First-principles data

Calculations on C substituting for B (C_B) in Ga2Co21B6 in No. 225 (sublattice concentration 1/6) with r2SCAN yield a density of states within about 0.4 eV of the Fermi level of 0.900 states/eV per atom, a spin polarisation near the Fermi level of -57.45 %, a net spin moment of the cell of 26.64 μB and a largest spin moment on one atom of 2.036 μB.

With r2SCAN+SOC, we obtain for Ba substituting for La in LaPd4Al in Cmmm (1 in 6) a density of states within about 0.4 eV of the Fermi level of 0.322 states/eV per atom.

With r2SCAN+rVV10, we obtain for Ge substituting for Al (Ge_Al) (site 4 of 4) in Al9Nb2Ti in No. 69 (sublattice concentration 1/27) a density of states within about 0.4 eV of the Fermi level of 0.242 states/eV per atom.

With mBEEF, we obtain for Al substituting for Mg (Al_Mg) (next to 2 Ag, 1 Au, 5 La and 4 Mg) in AgAuLa2Mg4 in No. 38 (sublattice concentration 1/16) a density of states within about 0.4 eV of the Fermi level of 0.620 states/eV per atom.

Calculations on Hf substituting for Ti (Hf_Ti) in Cr2Ti3Si3 in No. 193 (sublattice concentration 1/12) with v2-sregTM yield a density of states within about 0.4 eV of the Fermi level of 0.735 states/eV per atom.

Calculations on Ni7Mn in No. 225 with optPBE-vdW yield a density of states within about 0.4 eV of the Fermi level of 1.269 states/eV per atom, a spin polarisation near the Fermi level of -40.15 % and a largest spin moment on one atom of 3.228 μB.

With r2SCAN, we obtain for Hf substituting for W (Hf_W) (site 2 of 2) in Mo3W4C7 in No. 187 (x_Hf = 25%) a density of states within about 0.4 eV of the Fermi level of 0.301 states/eV per atom.

Calculations on a neutral Zn interstitial in SrMg4AgZn2 in R-3m (32-atom cell) with r2SCAN yield a density of states within about 0.4 eV of the Fermi level of 0.396 states/eV per atom.

Calculations on Ti4O5 in No. 87 with r2SCAN+D3(BJ) yield a density of states within about 0.4 eV of the Fermi level of 0.483 states/eV per atom.

Calculations on a neutral V vacancy in Hf3Zr2VN6 in P4mm (48-atom cell) with r2SCAN+rVV10 (remark: not the ground state) yield a density of states within about 0.4 eV of the Fermi level of 0.258 states/eV per atom, a spin polarisation near the Fermi level of 4.43 %, a net spin moment of the cell of 5.596 μB and a largest spin moment on one atom of 1.831 μB.

With HISS, we obtain for a neutral Nb vacancy defect (Vac_Nb) in NbHfLaN3 in No. 11 (periodic cell with 24 atoms) a density of states within about 0.4 eV of the Fermi level of 0.156 states/eV per atom.

Calculations on a neutral Rh antisite on the Mg site (Rh_Mg) in Rh2MgSrGe2 in No. 99 (periodic cell with 24 atoms) with r2SCAN yield a density of states within about 0.4 eV of the Fermi level of 0.356 states/eV per atom.

With BLYP, we obtain for Re substituting for Si (Re_Si) in Mn5Si3-type Y5Si3 (sublattice concentration 1/12) a density of states within about 0.4 eV of the Fermi level of 0.676 states/eV per atom.

With PBEsol, we obtain for Sr2Ag4Zn3In in C222 a density of states within about 0.4 eV of the Fermi level of 0.480 states/eV per atom.

With PBEsol, we obtain for C substituting for N (C_N) (site 5 of 8) in CrMo2WN4 in No. 156 (x_C = 12.5%) (remark: doubtful: the average over energy may be far from the value at the Fermi level itself, and can even change the other way) a density of states within about 0.4 eV of the Fermi level of 0.424 states/eV per atom.

With PBEsol, we obtain for Fe2Co3Si3 in Amm2 a density of states within about 0.4 eV of the Fermi level of 0.886 states/eV per atom, a spin polarisation near the Fermi level of -25.05 %, a largest spin moment on one atom of 1.362 μB, a magnetocrystalline anisotropy (positive for an easy axis) of 0.009 meV/atom, a magnetocrystalline anisotropy per volume (positive for an easy axis) of 0.137 MJ/m³ and an orbital moment of the most magnetic element of 0.025 μB.

Calculations on ordered Mo0.5W0.5Ti2Al3 in No. 8 with MS-PBEl yield a density of states within about 0.4 eV of the Fermi level of 0.707 states/eV per atom.

With rMS-RPBEl, we obtain for Al7La6 in No. 166 a density of states within about 0.4 eV of the Fermi level of 0.676 states/eV per atom.

Calculations on Nb6TaHf in No. 38 with N12 yield a density of states within about 0.4 eV of the Fermi level of 1.427 states/eV per atom.

Calculations on Pb substituting for Ti (next to 4 Nb and 8 Si) in Ti2NbVSi4 in Pmmm (12.5% Pb) with r2SCAN yield a density of states within about 0.4 eV of the Fermi level of 0.506 states/eV per atom.

Calculations on 2H-NbSe2 with HSE06+D3(BJ) (remark: doubtful: the cells may differ in a second way, such as a distortion that only some of them made, so their differences needn't come from the stated change) yield a density of states within about 0.4 eV of the Fermi level of 0.620 states/eV per atom.

Calculations on Gd substituting for La (Gd_La) in IrLaSr in No. 156 (sublattice concentration 1/9) with mBEEF yield a density of states within about 0.4 eV of the Fermi level of 0.491 states/eV per atom, a spin polarisation near the Fermi level of 3.08 %, a net spin moment of the cell of 7.505 μB and a largest spin moment on one atom of 6.959 μB.

Calculations on a neutral Zn vacancy defect (Vac_Zn) in Al3ZnSc2 in No. 25 (periodic cell with 36 atoms) with TM yield a density of states within about 0.4 eV of the Fermi level of 0.544 states/eV per atom.

Calculations on Zn substituting for Cu (Zn_Cu) (site 2 of 3) in Al6Cu3NiCo2 in No. 8 (sublattice concentration 1/9) with BEEF-vdW yield a density of states within about 0.4 eV of the Fermi level of 0.347 states/eV per atom, a spin polarisation near the Fermi level of -3.93 % and a largest spin moment on one atom of 0.234 μB.